gas-phase ion-pair formation e⁻ + TaF4(OtBu) → TaF3(OtBu)⁺ + F⁻ + e⁻; r2SCAN-D4//ωB97X-D3(BJ) (remark: not checked against measurements); thermochemical threshold energy at 0 K 9.09 eV
(0001)-oriented wurtzite GaN between short-circuited tantalum-terminated TaC(111) electrodes, 8 cation planes across the film, misfit taken up by straining the rock-salt TaC, single-domain configuration; r2SCAN+rVV10 (remark: this method missed its lab check; an interface reacted; a band edge is near the Fermi level in r2SCAN+rVV10, so carriers may spill into the film; includes any change in the interface's bonding); change in the electron barrier on polarization switching (pointing away from the electrode minus toward it) 0.31 eV; change in the electron barrier on polarization switching (pointing away from the electrode minus toward it, scaled to a thick film) 0.31 eV; effective screening length 0.010 Å
bare Rh(111), Cl atom (bonded to Al, and to Rh of the surface) of intact adsorbed AlMe2Cl, coverage 1.01 per nm²; RPBE ΔSCF on r2SCAN+rVV10 geometries (remark: not checked against measurements; partly dissociated, with a bond stretched by over 18%; at best metastable, as a reacted form is lower); core-level Cl 2p3/2 binding-energy shift (relative to Cl bonded to Al in gaseous AlMe2Cl, after adding the adsorbate-free surface's work function) -1.78 eV
Mo(CO)2(a) → Mo(CO)(a) + CO(a) on nitrogen-precovered molybdenum (321) at 10.8 N nm⁻², 1.11 nm² surface supercell; harmonic transition-state theory on rev-vdW-DF2 (remark: this method missed its lab check on clean surfaces' barriers; the surface itself rearranges; the layer rearranges into a higher form than its reference, and a lower one may exist; the layer has a lower arrangement that the search missed; the search may have missed a lower arrangement of the layer; only an estimate, as no saddle converged); log10 of the forward rate constant in s⁻¹ (200 °C) 5.3; log10 of the forward rate constant in s⁻¹ (300 °C) 6.6; log10 of the forward rate constant in s⁻¹ (400 °C) 7.4
the gas-phase dissociation ZrF(NMe2) → Zr(NMe2) + F; B2GP-PLYP-D3(BJ)//ωB97X-D3(BJ) (remark: not checked against measurements; a ground state's spin is unsure); bond dissociation energy at 0 K 6.68 eV
amorphous In-Ga-Zn oxide (In:Ga:Zn = 1:1:2), In atom (bonded to 5 O; 3.68 Å from the defect) at interstitial H (charge -1; as H on metal; nearest metals Zn at 1.7 Å, In at 1.9 Å, Zn at 3.2 Å, Ga at 3.3 Å and Ga at 3.3 Å); HSE06 on r2SCAN geometries (remark: such values missed their lab check, which had only other elements; a learned potential made the glass; usually not the lowest form at this charge); quadrupole coupling C_Q of ¹¹⁵In -92 MHz
InBr3 bound to hydroxylated α-Al2O3(0001), areal density of bridging OH 15.3/nm², molecular adsorption, coverage 0.73 nm⁻²; r2SCAN+rVV10; net Bader charge on the adsorbate -0.08 e; vacuum level shift on adsorption 1.76 eV
clean Al(111), C atom (bonded to 3 H and Al; one of 2 alike) of intact adsorbed AlMe2Cl, areal coverage of 0.91 per square nanometer; r2SCAN+rVV10; shortest bond length C-H 1.09 Å; longest bond length C-H 1.10 Å; bond length C-Al 1.97 Å; height above the adsorbate-free surface's top heavy atom 3.5 Å
interstitial H in a-InGaZnO4 at a reduced density of 5.53 g/cm³, charge state -1, H forms a hydroxyl on an O with one Zn (1.97 Å) and two In neighbours (2.19, 2.43 Å), nearest other O 1.74 Å from H; r²SCAN (remark: a learned potential made the glass; this method's wavenumbers just missed their lab check); harmonic O-H stretch wavenumber 3383 cm-1; O-H bond length 0.981 Å; Bader charge of H 0.60 e
C (space group Fd-3m), in uniaxial strain normal to (100), lateral lattice held; r²SCAN; strain energy (at 1.2% tensile strain) 2.7 meV/atom; strain energy (at 3% tensile strain) 17.0 meV/atom; strain energy (at 6% tensile strain) 66.5 meV/atom; strain energy (at 9% tensile strain) 145.9 meV/atom; strain energy (at 12% tensile strain) 252.6 meV/atom; strain energy (at 15% tensile strain) 384.2 meV/atom
O2 adsorbed on TiN(111) whose next N layer is made up entirely of O, with one H per three O, attached to O, molecular adsorption, coverage 1.08 nm⁻²; rev-vdW-DF2 (remark: an idealized termination; at best metastable, as a reacted form is lower in r2SCAN+rVV10; a bond of the surface opens); shortest bond from adsorbate O to surface Ti 1.82 Å
isolated neutral Kr–Mo atom pair, lowest state found, E(AB) − E(A) − E(B); scalar-relativistic MP2 (remark: not checked against measurements); interaction energy (1.6 Å apart) 17.76 eV; interaction energy (1.8 Å apart) 8.385 eV; interaction energy (2.2 Å apart) 2.146 eV; interaction energy (2.4 Å apart) 1.049 eV; interaction energy (2.6 Å apart) 0.523 eV; interaction energy (2.8 Å apart) 0.262 eV
HfO2/SiO2 on s-Si0.75Ge0.25(001) (pseudomorphic to Si), O atom (bonded to 2 Si at 1.64 to 1.65 Å with an angle of 167°; 2.5 Å into the amorphous SiO2 from the Si0.75Ge0.25/SiO2 interface at the channel's lower face) in a stack; HSE06 ΔSCF (remark: atoms' shifts narrowly missed their lab check; one small model of the interface; the alloy is an ordered stand-in); core-level O 1s binding-energy shift (relative to the mean line inside the amorphous SiO2 on the channel's upper face) 0.22 eV
reaction Ru(cymene)(chd)* → Ru(cyclo[C(CH(CH3)2)CHCHC(CH2)CHCH])(chd)* + H* on Ru(0001) precovered with 0.6 cymene per nm², 1.59 nm² cell, chd: 1,3-cyclohexadiene, cymene: p-cymene; r2SCAN+rVV10//rev-vdW-DF2 (remark: the same calculation in rev-vdW-DF2 missed its lab check on clean surfaces' barriers); activation barrier from the adsorbed reactant 0.48 eV; energy of the transition state less that on the clean surface, both relative to the gas 0.51 eV
dissociative electron attachment to gas-phase BiOF yielding F⁻ and BiO; PBE0-D3(BJ)//ωB97X-D3(BJ) (remark: not checked against measurements); thermochemical threshold energy at 0 K 0.61 eV
ZB InP, substitutional sulfur on the phosphorus site complexed with substitutional carbon on the phosphorus site (S_P–C_P), charge 0, Cs symmetry, local vibrational mode: the 3rd highest of 3, mainly a stretch of In-C; r²SCAN; share of the mode's kinetic energy (on the defect's C) 0.95; share of the mode's kinetic energy (on an In 2.25 Å from the defect's C) 0.03; angle of the motion from a ⟨111⟩ direction (for the defect's C) 8 degrees
electron-induced cleavage of a free SbBr2(NH2) molecule into neutral SbBr2, the NH2⁺ fragment ion and 2 outgoing electrons; PBE0-D3(BJ)//ωB97X-D3(BJ) (remark: not checked against measurements); thermochemical threshold energy at 0 K 13.80 eV
a-SiO2 on monolayer MoS2, O atom (bonded to 1 Si at 1.54 Å; 0.0 Å from the defect's centre; 0.7 Å into the amorphous SiO2 from the interface) at an O dangling bond (backed by one Si) (charge -1; 0.7 Å into the amorphous SiO2 from the interface) in a stack; PBEsol ΔSCF on HSE06+D3(BJ) geometries (remark: atoms' shifts narrowly missed their lab check; one small model of the interface); core-level O 1s binding-energy shift (relative to the same atom without the defect) -4.47 eV; initial-state part of the O 1s shift (relative to the same atom without the defect) -3.25 eV; final-state (screening) part of the O 1s shift (relative to the same atom without the defect) -1.22 eV
reaction Ir(MeCp)(chd)* + O* → Ir(cyclo[C(CH2)CHCHCHCH])(chd)* + OH* on Ir(211), chd: 1,3-cyclohexadiene; r2SCAN+rVV10//rev-vdW-DF2 (remark: the same calculation in rev-vdW-DF2 missed its lab check); activation barrier from the separately adsorbed reactants 2.28 eV
the reaction CH3CH(CH3)NCHCNC(CH2)CH3* + O* → CH3CH(CH3)NCHCNC(CH2)CH2* + OH* on Ni(111); harmonic transition-state theory on RPBE//rev-vdW-DF2 (remark: the barrier may be too low, as DFT didn't follow the whole path); log10 of the forward rate constant in s⁻¹ (200 °C, per site at unit coverages) -0.2; log10 of the forward rate constant in s⁻¹ (300 °C, per site at unit coverages) 2.0; log10 of the forward rate constant in s⁻¹ (400 °C, per site at unit coverages) 3.6; log10 of the backward rate constant in s⁻¹ (300 °C, per site at unit coverages) 3.8
hcp Ru(0001) / 7 atomic planes of N-terminated rock-salt TiN(111) / CsCl-type RuAl(110) junction, written from the bottom layer up, lattice-matched with 12:10:6 surface cells, strains up to 3.8%, close-packed rows misoriented by 27° at the lower interface and 21° at the upper; r²SCAN (remark: an idealized interface); interlayer spacing (between the lower Ru and the TiN) 1.75 Å; shortest Ru-N distance (between the lower Ru and the TiN) 1.96 Å; shortest Ru-Ti distance (between the lower Ru and the TiN) 2.86 Å
amorphous In-Ga-Zn oxide (In:Ga:Zn = 5:1:6), Zn atom (with a share of the trapped electrons; neighbours O at 1.91, 2.12 and 2.13 Å; nearest metal Zn at 2.39 Å; 4.11 Å from the defect) at interstitial H (charge -1; as a hydroxyl; nearest metals Zn at 2.3 Å, Zn at 2.4 Å, Zn at 2.8 Å, Zn at 2.8 Å and In at 2.8 Å); LAK on r2SCAN geometries (remark: such values missed their lab check; a learned potential made the glass; it may ionize in a larger cell; metals trap two of the electrons, and in HSE06 such forms are almost never as stable as charge +1; includes a lasting rearrangement of the glass); quadrupole coupling C_Q of ⁶⁷Zn -23.7 MHz; field-gradient asymmetry η 0.33
amorphous multicomponent oxide with In, Ga and Zn cations in a mole ratio of 1:1:4, O atom (bonded to 1 In, 1 Ga and 1 Zn; 2.82 Å from the defect) at an O vacancy holding two H (charge 0; as two H on metals; the missing O was bonded to 2 Ga and 1 Zn; nearest metals Zn at 1.9 Å, Ga at 1.9 Å, Ga at 2.1 Å, Ga at 3.0 Å and Ga at 3.1 Å); r²SCAN (remark: such values missed their lab check; a learned potential made the glass; includes a lasting rearrangement of the glass); quadrupole coupling C_Q of ¹⁷O 5.38 MHz; field-gradient asymmetry η 0.42
gas-phase dissociative ionization e⁻ + SnMe(NH2)2 → SnMe(NH2) + NH2⁺ + 2 e⁻; ωB97M-V//ωB97X-D3(BJ) (remark: not checked against measurements); thermochemical threshold energy at 0 K 12.71 eV
Al(N(CH3)2)(C2H5)2 adsorbed at the (110) face of Al3Ta with Al termination; r2SCAN+rVV10//rev-vdW-DF2 (remark: the same calculation in rev-vdW-DF2 missed its lab check on binding energies; some starts fell apart, so it may be short-lived); harmonic free energy of adsorption at 10 Pa (200 °C) -0.76 eV; harmonic free energy of adsorption at 10 Pa (300 °C) -0.44 eV; harmonic free energy of adsorption at 10 Pa (400 °C) -0.12 eV
beta-Si3N4 (space group P63/m, No. 176), aluminum at an interstitial site (Al_i); DD-RSH-CAM (remark: a lower state may be missing; the guest may have taken a host atom's site; this method missed its lab check); transition level above valence band (+1/0) 3.81 eV; transition level below conduction band (+1/0) 3.08 eV; transition level above valence band (0/-1) 4.86 eV; transition level below conduction band (0/-1) 2.02 eV; transition level above valence band (-1/-3) 5.72 eV; transition level below conduction band (-1/-3) 1.16 eV
isolated neutral Cu–Tc atom pair, lowest state found, E(AB) − E(A) − E(B); scalar-relativistic MP2 (remark: not checked against measurements); interaction energy (2 Å apart) -0.346 eV; interaction energy (2.2 Å apart) -1.153 eV
Si-terminated bare CoSi2(111) surface (outermost trilayer Si-Co-Si), C atom (bonded to 3 H and N; one of 6 alike) of intact adsorbed SiH(NMe2)3, areal coverage of 0.91 per square nanometer; RPBE ΔSCF on r2SCAN+rVV10 geometries (remark: its lab check passed, but had no case like this; at best metastable, as a reacted form is lower; the hole is probably overscreened in this small cell); core-level C 1s binding energy (from the Fermi level, calibrated to one measured line) 286.10 eV
bixbyite In2O3 (space group Ia-3), Ti on In's site next to a vacancy of In, charge -1, spin 1/2, on the In site with 6 O at a mean 2.18 Å and the In site with 6 O at a mean 2.19 Å, about C1 symmetry, nucleus: In with 6 O at 2.11 to 2.23 Å, 2.23 Å from the atom with the most spin; PBEsol on HSE06 geometries (remark: this charge is never the stable one; the isotropic part lacks core polarization); isotropic ¹¹⁵In hyperfine coupling a -126 MHz; axial ¹¹⁵In hyperfine coupling b (A∥ = a + 2b) 0.85 MHz
monoclinic HfO2(010) between Mo(110) electrodes, O atom (bonded to 4 Hf at 2.08 to 2.17 Å; 4.1 Å into the monoclinic HfO2(010) from the electrode's outer plane) in a stack; LAK ΔSCF on r2SCAN geometries (remark: atoms' shifts narrowly missed their lab check; one small model of the interface; the oxide's binding energies are probably too high); core-level O 1s binding energy (from the Fermi level, calibrated to one measured line) 531.43 eV
gaseous SnMeCl3, name: trichloro(methyl)tin; ωB97M-V without VV10//ωB97X-D3(BJ); dipole moment 3.22 D
TaAs (space group I41md, No. 109), unsupported (100) film with a thickness of 0.52 nm, made, number of atomic layers N = 3; RPBE on rescaled r2SCAN geometries; density of states at the Fermi level 0.611 states/(eV atom)